Calculated properties

With r²SCAN, we obtain for GdScAl$_{2}$ (P4/mmm) a mean atomic volume of 21.6 Å³/atom.
With r²SCAN, we obtain for Ra$_{2}$PdTeO$_{6}$ (Fm$\bar{3}$m) a calculated density of 8.77 g cm⁻³, a decomposition energy (negative if stable) of 57 meV/atom and an atomization energy per atom of 4.46 eV/atom.